DFT results

HSE06 hybrid DFT predicts that a neutral O interstitial in Pm2O3 (P-3m1) (30-atom cell, Pm-rich) (remark: doubtful: it includes the strain energy of another functional's geometry) has a formation energy E_f of 7.01 eV.